Formula	Symmetry	System	Theory	Cell volume per atom [Å³/atom]
monoclinic SnGe2Se3	C2/m	pressure: 3 GPa	PET-OMat-S (machine-learned potential)	23.2